Calculated properties

Compound & Space group & System & Functional & Remark & Result \\
\hline
α-quartz SiO2 & P3221 & Sn on Si's site next to a vacancy of O, net spin 0 μB at charge +2 and 1 μB at charge +1 & DD-r²SCAN & it has rearranged away from the named sites; one charge is never the lowest (negative U); an unsure charge correction; one vibration describes it poorly; such values missed their lab check & Huang-Rhys parameter for charge state +2, from the relaxed geometry of charge state +1 94; ħΩ (charge +2, +2/+1 configuration coordinate) 21 meV; Huang-Rhys parameter for charge state +1, from the relaxed geometry of charge state +2 130; ħΩ (charge +1, +2/+1 configuration coordinate) 23 meV; emission linewidth at 0 K for hole capture by the +1 charge state 0.55 eV \\
monoclinic hafnia & - & point defect Ru$_\text{Hf}$, total magnetization (μB): 0 for q = -2, 1 for q = -3 & DD-r²SCAN & a lower electronic state was found; one charge is never the lowest (negative U); one vibration describes it poorly; from an extrapolated curve; such values missed their lab check & Huang-Rhys parameter for charge state -3, from the relaxed geometry of charge state -2 84 \\